Calculated properties

Within HSE06 (partly with r2SCAN force constants) + T-matrix and Boltzmann transport, Sn on the C site in 4H-SiC in P6_3mc (4H polytype, hexagonal (h) C site, charge +1, 1 unpaired electron, no free-carrier scattering, 1e20 defects/cm³, averaged over directions) (remark: the same calculation in r2SCAN missed its lab check on dopants that give free carriers; the defect's scattering is probably a little low; leaves out scattering by the defect's spin or reorientation; rough, as its electronic state depends on the k-points) is found to have a lattice thermal conductivity at 300 K (free paths limited by boundaries to 20 nm) of 22.4 W/(m K), a lattice thermal conductivity at 300 K (free paths limited by boundaries to 100 nm) of 41.8 W/(m K) and a lattice thermal conductivity at 300 K (free paths limited by boundaries to 1000 nm) of 61.7 W/(m K). Within HSE06 (partly with r2SCAN force constants) + T-matrix and Boltzmann transport, a H interstitial in wurtzite GaN in P6_3mc (charge -1, no free-carrier scattering, averaged over directions) (remark: the same calculation in r2SCAN missed its lab check on dopants that give free carriers; the defect's scattering is probably a little low) is found to have a lattice thermal conductivity at 300 K (1e17 defects/cm³) of 238 W/(m K), a lattice thermal conductivity at 300 K (1e18 defects/cm³) of 237 W/(m K), a lattice thermal conductivity at 300 K (1e19 defects/cm³) of 224 W/(m K), a lattice thermal conductivity at 300 K (1e20 defects/cm³) of 158 W/(m K) and a lattice thermal conductivity at 300 K (1e21 defects/cm³) of 66.8 W/(m K).